DFT results

r2SCAN molecular dynamics gives the recoil ejection of AlF from the surface of fluorinated α-Al2O3(0001), with 15.3 bridging F per nm² (kick along the outward normal to the group AlF as a whole with ligands that it shared with its neighbours, which has 3 Al-O, 2 Al-F and 1 F-Al bonds to the surface and whose Al lies 0.84 Å below the highest atom, 1.37 nm² cell at 0 K, one trajectory after a recoil of 7.416 eV) (remark: may be off, as the trajectory didn't conserve energy well) a mag. moment on the AlF (atomic spheres, 9.66 fs) of 0.00 Bohr magnetons, a mag. moment on the AlF (atomic spheres, 23.48 fs) of 0.00 Bohr magnetons, a mag. moment on the AlF (atomic spheres, 39.44 fs) of 0.00 Bohr magnetons, a mag. moment on the AlF (atomic spheres, 59.3 fs) of 0.00 Bohr magnetons, a mag. moment on the AlF (atomic spheres, 77.01 fs) of 0.00 Bohr magnetons and a mag. moment on the AlF (atomic spheres, 106.74 fs) of 0.00 Bohr magnetons.